Calculated properties

| Formula | Symmetry | Theory | Result |
|---|---|---|---|
| NaLiO | P4/nmm | r2SCAN | G 48 GPa; elastic modulus 117 GPa |
| MgCd₅ | P-62m | r2SCAN | calculated energy band gap 0.00 eV |